First-principles data

r2SCAN predicts that the (101) La2BaSe2F4 surface (I4/mmm) has a surface formation energy of 0.51 J/m^2.

r2SCAN+U predicts that PtMgCu2O4 (Cmmm) has a ΔHf of -1.27 eV/atom.

Meep, on r2SCAN+U with the gap of HSE06 predicts that RuTi3O8 (P2/m) has a wire grid polarizer contrast ratio at 248 nm of 29.8 dB and a wire-grid polarizer transmittance at 248 nm of 44 %.

G0W0@r2SCAN predicts that TiAlLiO4 (Imma) (start: r²SCAN) has a minimum direct gap from r²SCAN-based G₀W₀ of 5.29 eV and a difference between the direct and fundamental band gaps (G0W0 from r2SCAN) of 0.00 eV.